First-principles data

RbKGe2Cl6 [Pm, #6] was studied in r²SCAN+rVV10, where its net spin moment equals 0.00 μB/atom.
CsBaTaO4 [Pnma, #62] was studied in HSEsol, where its net spin moment equals 0.00 μB/atom.
spinel cadmium indate was studied in r²SCAN+U, where its net spin moment equals 0.00 μB/atom.
K2LiLuF6 [Fm-3m, #225] was studied in r²SCAN0, where its net spin moment equals 0.00 μB/atom.
Fe2OF3 [C2/m, #12] was studied in r²SCAN+U, where its net spin moment equals 0.00 μB/atom.
Mn4AsBr5 [C2/m, #12] was studied in r²SCAN+U+rVV10, where its net spin moment equals 0.00 μB/atom.
cesium hexafluoroniobate [R-3m, #166] was studied in PBE, where its net spin moment equals 0.00 μB/atom.
Al2CrF9 [P-3m1, #164] was studied in r²SCAN+U, where its net spin moment equals 0.00 μB/atom.
Within r²SCAN+U, BiCoO3 [P21/c] is found to have a net spin moment of 0.27 μB/atom.
TiV2Al [P42/mmc, #131] was studied in PBE, where its net spin moment equals 0.00 μB/atom.
Within HSE06, Tl2HfF6 [P-62m, #189] is found to have a net spin moment of 0.00 μB/atom.
Within r²SCAN+rVV10, NaCaNi4As4 [P4/mmm, #123] is found to have a net spin moment of 0.00 μB/atom.
Within r²SCAN, Fe4BN5 [I-4, #82] is found to have a net spin moment of 0.00 μB/atom.
Within PBE, LiMn3FeF10 [C2, #5] is found to have a net spin moment of 0.00 μB/atom.
Ba4Fe3CrO8 [P-4, #81] was studied in r²SCAN, where its net spin moment equals 0.00 μB/atom.
Within r²SCAN+rVV10, Li2Si5B50O18 [P1, #1] is found to have a net spin moment of 0.00 μB/atom.
LiInSnO4 [Imma] was studied in r²SCAN, where its net spin moment equals 0.00 μB/atom.
LiCaVO4 [I212121, #24] was studied in r²SCAN+U, where its net spin moment equals 0.00 μB/atom.
Within r²SCAN+U, K4Ni3F12 [P4/mmm] is found to have a net spin moment of 0.00 μB/atom.
Within r²SCAN+U+rVV10, LiMnTiI6 [R3, #146] (remark: the magnetic order is undecided) is found to have a net spin moment of 0.67 μB/atom.
Within PBE, CsCaBr2Cl [Pnma, #62] is found to have a net spin moment of 0.00 μB/atom.
BeAs2O6 [I-42m, #121] was studied in r²SCAN, where its net spin moment equals 0.00 μB/atom.
HgFe2Se2 [I4/mmm, #139] was studied in PBEsol, where its net spin moment equals 0.00 μB/atom.
Fe5Sn3 [Cmcm] was studied in PBE, where its net spin moment equals 1.39 μB/atom.
Within r²SCAN+rVV10, Tl3CdSbO4 [P-1, #2] is found to have a net spin moment of 0.00 μB/atom.
Within r²SCAN, PdBi [P213, #198] is found to have a net spin moment of 0.00 μB/atom.
Tl2Si2Te5 [C2/c, #15] was studied in r²SCAN+rVV10, where its net spin moment equals 0.00 μB/atom.
Within PBEsol, Zr6FeAl2 [P-62m, #189] is found to have a net spin moment of 0.00 μB/atom.
HoCrO4 [I41/amd] was studied in r²SCAN+U (remark: 4f moments left out; the magnetic order is undecided), where its net spin moment equals 0.17 μB/atom.
Within r²SCAN+rVV10, AcVF6 [R-3, #148] (remark: the magnetic order is undecided) is found to have a net spin moment of 0.25 μB/atom.
Within PBE, silver metaphosphate [I41, #80] is found to have a net spin moment of 0.00 μB/atom.
Within vdW-DF3-opt2, AgIrO2 [R-3m] is found to have a net spin moment of 0.00 μB/atom.